{"formula": "a-HfO2 (6.7 OH/nm²)", "case": "1-octanethiol adsorbed, cell footprint 2.39 nm², gas pressure set to 10 Pa", "xc": "transition-state theory on rev-vdW-DF2//r2SCAN+rVV10", "remark": "not checked against measurements; one patch of a glass that a learned potential made", "log10 of the equilibrium fractional coverage by the intact molecule, ignoring reactions (250 °C)": -4.0}
{"formula": "bare TiN(100)", "case": "reaction Ru(EtCp)(NC4H4) → C11H12NRu* + H* (by C-H scission, on the surface's metal atoms; Ru(EtCp)(NC4H4) = (ethylcyclopentadienyl)(pyrrolyl)ruthenium) at a full inhibitor layer of butanethiol (bound by BuSH → C4H9S* + ½ H2; 5.6 per nm²), 1.78 nm² cell, gas at 10 Pa", "xc": "transition-state theory on optB88-vdW//r2SCAN+rVV10", "remark": "not checked against measurements; a structure isn't fully relaxed; from a constrained structure, not a true saddle; its electronic state is in doubt; the inhibitors move aside, over an unknown barrier; the reference layer relaxed to a lower form; with estimated vibrations", "Arrhenius activation energy of the reaction from the adsorbed state (250 °C) [eV]": 6.20, "log10 of the rate constant of the reaction from the adsorbed state in s⁻¹ (250 °C)": -46.6}